With MVS, we obtain for La3YBi3Sb in Amm2 a density of states within about 0.4 eV of the Fermi level of 0.085 states/eV per atom.
With HSE, we obtain for the calcium silver copper silicide CaAgCuSi2 in I-4m2 (remark: doubtful: it includes the strain energy of another functional's geometry) a formation energy of -0.29 eV/atom.
Calculations on the (001) face of Mg2Ir3Zn6 intermetallic in C2/m (film 9.5 angstroms in thickness) with PET-OMAD-S (machine-learned potential) yield a surface energy of 1.53 J/m2.
Calculations on a sheet of HfZr2Se2Te4 in Cm (1 layer) with HSE06+D3(BJ) yield a theoretical smallest direct gap of 0.452 eV.